Computed values

Compound & Symmetry & Method & Result \\
\hline
Zn2Co & C2/m & DFT (r2SCAN) & density 8.592 g/cm^3; ⟨dNN⟩ 2.458 Å; lattice parameter a 9.496 Å; b-axis lattice constant 2.848 Å; c lattice constant 2.841 Å; lattice angle β of the conventional cell 107.4 deg \\
Ti4MoN5 & I4/mmm & DFT (r2SCAN) & density 6.151 g/cm^3; ⟨dNN⟩ 2.115 Å; lattice parameter a 3.009 Å; c lattice constant 21.32 Å; average nearest-neighbor distance at the 6-coordinate Mo site 2.145 Å \\
Sc2HfZr3Al6 & C2 & DFT (r2SCAN) & density 5.093 g/cm^3; ⟨dNN⟩ 2.966 Å; lattice parameter a 9.370 Å; b-axis lattice constant 12.85 Å; c lattice constant 8.572 Å; lattice angle β of the conventional cell 117.2 deg \\
Na3SeO4F & I4/mcm & hybrid DFT (HSE06) & density 3.220 g/cm^3; ⟨dNN⟩ 1.993 Å; lattice parameter a 6.583 Å; c lattice constant 10.99 Å; first-shell ⟨d⟩ at the Na site 2.564 Å \\
SnPtS4 & P-4m2 & hybrid DFT (HSE06) & density 5.587 g/cm^3; ⟨dNN⟩ 2.434 Å; lattice parameter a 7.217 Å; c lattice constant 10.09 Å \\
BaMg3O4 & Cmmm & DFT (r2SCAN) & density 4.616 g/cm^3; ⟨dNN⟩ 2.219 Å; lattice parameter a 6.611 Å; b-axis lattice constant 9.271 Å; c lattice constant 3.219 Å; average nearest-neighbor distance at the 6-coordinate Mg site 2.255 Å \\
Zn4MnSe4Te & I-4 & DFT-PBEsol & density 5.306 g/cm^3; ⟨dNN⟩ 2.468 Å; lattice parameter a 9.092 Å; c lattice constant 5.754 Å; average nearest-neighbor distance at the 4-coordinate Zn site 2.490 Å \\
NbW3Se5Te3 & P3m1 & r2SCAN+D3(BJ) & density 8.690 g/cm^3; ⟨dNN⟩ 2.597 Å; lattice parameter a 3.421 Å; c lattice constant 26.82 Å; average nearest-neighbor distance at the 6-coordinate W site 2.603 Å \\
Ti2Ga3 & Cmcm & DFT-PBEsol & density 6.525 g/cm^3; ⟨dNN⟩ 2.568 Å; lattice parameter a 2.993 Å; b-axis lattice constant 24.97 Å; c lattice constant 4.152 Å; first-shell ⟨d⟩ at the Ti site 2.832 Å \\
MgY2Ag & Ima2 & DFT (r2SCAN) & density 4.972 g/cm^3; ⟨dNN⟩ 3.071 Å; lattice parameter a 7.373 Å; b-axis lattice constant 7.836 Å; c lattice constant 14.33 Å \\
W2Fe6SiGe3 & I4mm & DFT (r2SCAN) & density 11.19 g/cm^3; ⟨dNN⟩ 2.431 Å; lattice parameter a 3.929 Å; c lattice constant 18.24 Å; first-shell ⟨d⟩ at the Fe site 2.606 Å \\
Ag2CuAsSe4 & Fmm2 & DFT-PBEsol & density 5.856 g/cm^3; ⟨dNN⟩ 2.441 Å \\
Be3ZnSTe3 & R3m & DFT-PBEsol & density 4.957 g/cm^3; ⟨dNN⟩ 2.294 Å; lattice parameter a 7.822 Å; c lattice constant 9.621 Å; average nearest-neighbor distance at the 4-coordinate Be site 2.370 Å \\
WRu4NiAl2 & R-3m & DFT (r2SCAN) & density 10.82 g/cm^3; ⟨dNN⟩ 2.552 Å; lattice parameter a 4.251 Å; c lattice constant 20.62 Å; average nearest-neighbor distance at the 14-coordinate W site 2.781 Å \\
Pb2Hg3S4Se & R3m & DFT (r2SCAN) & density 6.707 g/cm^3; ⟨dNN⟩ 2.657 Å; lattice parameter a 4.266 Å; c lattice constant 57.66 Å; average nearest-neighbor distance at the 4-coordinate Hg site 2.605 Å \\
C2H8CdI2N4O2 & P2_1/c & HSE06+D3 & density 3.052 g/cm^3; ⟨dNN⟩ 1.307 Å; lattice parameter a 9.176 Å; b-axis lattice constant 7.615 Å; c lattice constant 15.16 Å; lattice angle β of the conventional cell 92.31 deg \\
Ca4Au2S & P21/m & DFT (r2SCAN) & density 4.728 g/cm^3; ⟨dNN⟩ 2.761 Å; lattice parameter a 7.107 Å; b-axis lattice constant 7.004 Å; c lattice constant 8.601 Å; lattice angle β of the conventional cell 105.9 deg \\
YGaAl2N4 & C2/m & hybrid DFT (HSE06) & density 5.501 g/cm^3; ⟨dNN⟩ 2.047 Å; lattice parameter a 10.15 Å; b-axis lattice constant 3.051 Å; c lattice constant 5.314 Å; lattice angle β of the conventional cell 99.80 deg \\
Ba2Pt6Si & C2/m & DFT-PBEsol & density 14.19 g/cm^3; ⟨dNN⟩ 2.618 Å; lattice parameter a 9.912 Å; b-axis lattice constant 5.760 Å; c lattice constant 6.247 Å; lattice angle β of the conventional cell 104.7 deg \\
Ga8In4AsPSb10 & Cm & DFT (r2SCAN) & density 5.456 g/cm^3; ⟨dNN⟩ 2.635 Å; lattice parameter a 43.67 Å; b-axis lattice constant 4.375 Å; c lattice constant 7.571 Å; lattice angle β of the conventional cell 99.95 deg \\
Co3Ni3Pd2 & Pmmm & DFT-PBEsol & density 10.14 g/cm^3; ⟨dNN⟩ 2.518 Å; lattice parameter a 3.570 Å; b-axis lattice constant 3.640 Å; c lattice constant 7.126 Å; average nearest-neighbor distance at the 12-coordinate Pd site 2.539 Å \\
Sn4ZrS10 & P-3m1 & rev-vdW-DF2 & density 4.292 g/cm^3; ⟨dNN⟩ 2.588 Å; lattice parameter a 3.680 Å; c lattice constant 29.25 Å; average nearest-neighbor distance at the 6-coordinate Sn site 2.592 Å \\
LaIrIn2 & Cmcm & DFT (r2SCAN) & density 9.515 g/cm^3; ⟨dNN⟩ 2.824 Å; lattice parameter a 4.077 Å; b-axis lattice constant 20.93 Å; c lattice constant 4.588 Å; first-shell ⟨d⟩ at the In site 2.778 Å \\
CuNCO & P2_1/m & r2SCAN+D3(BJ) & density 3.426 g/cm^3; ⟨dNN⟩ 1.359 Å; lattice parameter a 3.280 Å; b-axis lattice constant 5.461 Å; lattice angle β of the conventional cell 90.55 deg; average nearest-neighbor distance at the 2-coordinate Cu site 1.856 Å \\